Calculations on Zr2Ir12Si7 (P-3, #147) with r²SCAN yield an ε″ (interband, 0.5 eV) of 31, an ε″ (interband, 0.75 eV) of 36, an ε″ (interband, 1 eV) of 33, an ε″ (interband, 1.25 eV) of 29, an ε″ (interband, 1.5 eV) of 28 and an ε″ (interband, 2 eV) of 25.

With r²SCAN, we obtain for CoAl2 (P4/mmm) an average volume of cobalt atoms by Bader partitioning of 26.6 Å³ and an average volume of aluminum atoms by Bader partitioning of 8.6 Å³.

Calculations on Li2TlBiCl6 (R-3, #148) with r²SCAN+rVV10 yield a 6s orbital population per Tl atom (occupied states) of 2.0, a thallium 6s band centre (filled states only, valence band top at zero) of -3.21 eV, a 6p orbital population per Tl atom (occupied states) of 0.6, a 6s orbital population per Bi atom (occupied states) of 2.0, a bismuth 6s band centre (filled states only, valence band top at zero) of -9.15 eV and a 6p orbital population per Bi atom (occupied states) of 1.8.

Calculations on Mg2Pd3Bi2 (R3m, #160) with r²SCAN yield a reflectance dip wavelength of 720 nm and a dip reflectance of 39 %.

With r²SCAN+rVV10, we obtain for Rb2ThTe3 (C2/m) a calculated smallest direct gap including spin–orbit coupling (SOC) of 2.25 eV.

Calculations on Pd2PtCu5 (I4/mmm, #139) with r²SCAN yield a shortest Cu–Cu distance of 2.58 Å, a closest Pt–Cu contact distance of 2.58 Å and a closest Pd–Cu contact distance of 2.62 Å.

With r²SCAN, we obtain for Mg2Ni4ZnGe3 (P-4m2, #115) a formation energy per atom of -0.23 eV atom⁻¹.

With r²SCAN, we obtain for Y4AlS3 (Cmmm) an elastic constant C44 of 33.7 GPa, an elastic constant C55 of 86.8 GPa and an elastic constant C66 of 37.3 GPa.

Calculations on Ca3Ag8 (Im-3m, #229) with r²SCAN yield a 400–700 nm absorption cross section per volume of a sphere in water in the small-particle limit of 41 μm²/μm³ and a 700–1350 nm absorption cross section per volume of a sphere in water in the small-particle limit of 3.1 μm²/μm³.

Calculations on PbNiSi2O6 (C2/c, #15) with r²SCAN+U yield a conduction-band effective mass of 22.00 m_0.

With r²SCAN+rVV10 shifted to the HSE06 gap, we obtain for TlAcS2 (R-3m, #166) a long-wavelength limit of the optical refractive index n_∞ of 2.47, an electronic part of the relative permittivity (ε_el) of 6.11, a refractive index n (λ = 589 nm) of 2.64, a long-wavelength birefringence of 0.015, a Δn at 589 nm of 0.016 and an Abbe number (ν_d) of 11.

With r²SCAN, we obtain for Cr3Si-type V3As an ε″ (interband, 0.5 eV) of 90, an ε″ (interband, 0.75 eV) of 50, an ε″ (interband, 1 eV) of 39, an ε″ (interband, 1.25 eV) of 45, an ε″ (interband, 1.5 eV) of 41 and an ε″ (interband, 2 eV) of 39.

With r²SCAN, we obtain for Zr9Mo4Si (P6_3/mmc, #194) a DOS(E_F) of 0.75 per eV per atom.

With HSE06, we obtain for FrWCl6 (C2/c) a calculated band gap of 1.30 eV.

Calculations on CaMg2WO6 (R3, #146) with r²SCAN yield a binding energy per atom relative to free atoms (SOC included) of 5.84 eV atom⁻¹.

With r²SCAN, we obtain for delta-Pu (Fm-3m) a Fermi-level density of states g(E_F) in the presence of SOC of 2.80 per eV per atom.

With r²SCAN, we obtain for Li2CuRhF8 (Cmmm, #65) a mean atomic volume of 10.9 Å^3/atom.

With r²SCAN+rVV10, we obtain for C8H14O10S2 (P2_1, #4) a closest H–O contact distance of 0.98 Å, a closest C–H contact distance of 1.09 Å, a closest C–O contact distance of 1.20 Å and a closest O–S contact distance of 1.43 Å.

Calculations on CaZnAl3 (I4mm, #107) with r²SCAN yield an average volume of calcium atoms by Bader partitioning of 14.5 Å³, an average volume of zinc atoms by Bader partitioning of 27.6 Å³ and an average volume of aluminum atoms by Bader partitioning of 18.8 Å³.

Calculations on CaLa2Zn2 (Cmcm) with r²SCAN yield a total magnetic moment per atom of 0.00 Bohr magnetons per atom.

Calculations on Y3Ir2AuIn3 (P-62m, #189) with r²SCAN yield an ε″ (interband, 3 eV) of 14 and an ε″ (interband, 5 eV) of 6.8.

Calculations on YAuSnTe3 (Cmcm, #63) with r²SCAN+rVV10 yield a color coordinate L* of 77, a colour parameter a* of 0.00, a color parameter b* of -3 and a CIELAB chroma C* of 3.

With r²SCAN, we obtain for Ag3Zn2Ga6 (R-3m) a ρ × λ (worst axis) of 16.0 ×10⁻¹⁶ Ω m².

With r²SCAN, we obtain for LaPdP (P6_3/mmc, #194) a formation energy per atom of -1.44 eV atom⁻¹.

With r²SCAN, we obtain for LaCo3Zn2 (P6/mmm, #191) an orbital-resolved DOS at E_F for La 5d (eV⁻¹ per La atom) of 0.53, an orbital-resolved DOS at E_F for La 4f (eV⁻¹ per La atom) of 0.079, an orbital-resolved DOS at E_F for Co 3d (eV⁻¹ per Co atom) of 0.36 and an orbital-resolved DOS at E_F for Zn 3d (eV⁻¹ per Zn atom) of 0.008.

Calculations on CeFeGeH2 (P6_3/mmc, #194) with r²SCAN yield a total magnetic moment per atom of 0.00 Bohr magnetons per atom.

Calculations on Mg30FeSnO32 (P4/mmm, #123) with r²SCAN+U shifted to the HSE06 gap yield a long-wavelength limit of the optical refractive index n_∞ of 1.80, an electronic part of the relative permittivity (ε_el) of 3.24, a refractive index n (λ = 589 nm) of 1.85, a long-wavelength birefringence of 0.035, a Δn at 589 nm of 0.058 and an Abbe number (ν_d) of 18.

Calculations on C24H22CoN8O4S2 (P-1, #2) with r²SCAN+rVV10 yield a mean atomic volume of 10.2 Å^3/atom.

Calculations on Ba4BiI5 (Immm, #71) with r²SCAN+rVV10 yield a shear modulus of 9.9 GPa, an elastic modulus of 25.3 GPa, a Poisson ratio (ν) of 0.28, a volumetric mass density of 4.79 g/cm³, a bulk modulus (K) of 19.2 GPa and a universal elastic anisotropy (A_U) of 1.5.

Calculations on Ta5AlB2 (I4/mcm, #140) with r²SCAN yield a formation energy per atom of -0.54 eV atom⁻¹.

Calculations on BaGdAuSe2S (Cmcm, #63) with r²SCAN+rVV10 yield a maximum local spin magnetic moment μ_spin within a sphere of 6.97 μ_B and a relative energy of the lowest-lying non-altermagnetic spin structure (lowest altermagnet taken as zero) of -0.2 meV per magnetic atom.

Calculations on Y2NiRh (Amm2, #38) with r²SCAN yield a color coordinate L* of 81, a colour parameter a* of 0.00, a color parameter b* of 3 and a CIELAB chroma C* of 3.